Calculations on L21 Mn2VSi with DFT (r2SCAN) yield a L* of 80, a redness (a*) of 3, a b* of -5 and a colour coordinate C* (CIELAB) of 6.
Calculations on Y7Rh2Se2 (Imm2) with DFT (r2SCAN) yield a L* of 69, a redness (a*) of 5, a b* of 4 and a colour coordinate C* (CIELAB) of 7.
Calculations on La2NiIn10 (I4/mmm) with DFT (r2SCAN) yield a L* of 82, a redness (a*) of 3, a b* of -3 and a colour coordinate C* (CIELAB) of 5.
Calculations on TaNiCuAl (F-43m) with DFT (r2SCAN) yield a L* of 74, a redness (a*) of -4, a b* of 2 and a colour coordinate C* (CIELAB) of 4.
Calculations on Sc2BiP (R-3m) with DFT (r2SCAN) yield a L* of 71, a redness (a*) of 0.00, a b* of -6 and a colour coordinate C* (CIELAB) of 6.
Calculations on HfPd3Pt4 (Immm) with DFT (r2SCAN) yield a L* of 84, a redness (a*) of -3, a b* of 7 and a colour coordinate C* (CIELAB) of 8.
Calculations on BaCu2BiSb (P4/nmm) with r2SCAN+rVV10 yield a L* of 71, a redness (a*) of -3, a b* of -6 and a colour coordinate C* (CIELAB) of 7.
With DFT (r2SCAN), we obtain for AgZn3 (Imm2) a L* of 86, a redness (a*) of -1, a b* of -6 and a colour coordinate C* (CIELAB) of 6.
With DFT (r2SCAN), we obtain for PdIn6Sn2 (Amm2) a L* of 92, a redness (a*) of 0.00, a b* of 1 and a colour coordinate C* (CIELAB) of 1.
With DFT (r2SCAN), we obtain for ScMg2In (P4/mmm) a L* of 78, a redness (a*) of 1, a b* of 8 and a colour coordinate C* (CIELAB) of 8.
Calculations on Co2PdPt3 (P4/mmm) with DFT (r2SCAN) yield a L* of 86, a redness (a*) of 0.00, a b* of 3 and a colour coordinate C* (CIELAB) of 3.
With DFT (r2SCAN), we obtain for ScInSn2 (P4/mmm) a L* of 86, a redness (a*) of 0.00, a b* of 3 and a colour coordinate C* (CIELAB) of 3.
With DFT (r2SCAN), we obtain for HoNi2B2C (holmium nickel borocarbide) (I4/mmm) a L* of 76, a redness (a*) of 4, a b* of -1 and a colour coordinate C* (CIELAB) of 4.
With DFT (r2SCAN), we obtain for Mg4Ag15Sn (P4/mmm) a L* of 90, a redness (a*) of 8, a b* of 12 and a colour coordinate C* (CIELAB) of 14.
With DFT (r2SCAN), we obtain for Mg2Rh5PtB2 (P4/mbm) a L* of 81, a redness (a*) of -1, a b* of 4 and a colour coordinate C* (CIELAB) of 4.
With DFT (r2SCAN), we obtain for Y4Zn2In5 (P2/m) a L* of 78, a redness (a*) of 0.00, a b* of 0.00 and a colour coordinate C* (CIELAB) of 1.
Calculations on Mg2HfSn (P4/mmm) with DFT (r2SCAN) yield a L* of 76, a redness (a*) of 1, a b* of 1 and a colour coordinate C* (CIELAB) of 1.
Calculations on CrMn (Pm-3m) with DFT (r2SCAN) yield a L* of 67, a redness (a*) of 1, a b* of -6 and a colour coordinate C* (CIELAB) of 6.
Calculations on TiPdCd (P4/nmm) with DFT (r2SCAN) yield a L* of 84, a redness (a*) of 1, a b* of 8 and a colour coordinate C* (CIELAB) of 8.
With r2SCAN+rVV10, we obtain for Y3PTe2 (C2/m) a L* of 55, a redness (a*) of -3, a b* of -2 and a colour coordinate C* (CIELAB) of 4.
Calculations on CsKCd2BiSb (P3m1) with r2SCAN+rVV10 yield a L* of 68, a redness (a*) of -1, a b* of -6 and a colour coordinate C* (CIELAB) of 6.
Calculations on Ca2Rh5InB2 (P4/mbm) with DFT (r2SCAN) yield a L* of 74, a redness (a*) of 3, a b* of 5 and a colour coordinate C* (CIELAB) of 5.
Calculations on Rh4Ge3Sb (Pm) with DFT (r2SCAN) yield a L* of 77, a redness (a*) of -2, a b* of 3 and a colour coordinate C* (CIELAB) of 4.
Calculations on ScCu2Zn2 (P2_1/m) with DFT (r2SCAN) yield a L* of 80, a redness (a*) of 0.00, a b* of 5 and a colour coordinate C* (CIELAB) of 5.
With DFT (r2SCAN), we obtain for Mg5Zn6 (Cmmm) a L* of 92, a redness (a*) of -1, a b* of -2 and a colour coordinate C* (CIELAB) of 2.
With DFT (r2SCAN), we obtain for Ti4AuZnN2 (P-6m2) a L* of 77, a redness (a*) of 2, a b* of -2 and a colour coordinate C* (CIELAB) of 3.
With r2SCAN+U, we obtain for Sr3Ti2NbO9 (P-3m1) a L* of 35, a redness (a*) of -3, a b* of -11 and a colour coordinate C* (CIELAB) of 11.
Calculations on Ca2RuZn6 (P-3m1) with DFT (r2SCAN) yield a L* of 84, a redness (a*) of 1, a b* of 0.00 and a colour coordinate C* (CIELAB) of 1.
With DFT (r2SCAN), we obtain for Pd12Bi3Sb (P4/mmm) a L* of 84, a redness (a*) of 0.00, a b* of 2 and a colour coordinate C* (CIELAB) of 2.
Calculations on BaPdScSe3 (P2_1/m) with r2SCAN+rVV10 yield a L* of 61, a redness (a*) of -5, a b* of -5 and a colour coordinate C* (CIELAB) of 7.
With DFT (r2SCAN), we obtain for Ni8ZnSi2 (C2/m) a L* of 81, a redness (a*) of 1, a b* of 8 and a colour coordinate C* (CIELAB) of 8.
With DFT (r2SCAN), we obtain for CaPd2PtB (P4/mmm) a L* of 80, a redness (a*) of -1, a b* of 6 and a colour coordinate C* (CIELAB) of 6.